Computed values

Within r²SCAN+rVV10, tetragonal NdSbTe (P4/nmm) is found to have an absorptive part ε2 of the interband dielectric function averaged from 800 to 2500 nm of 10.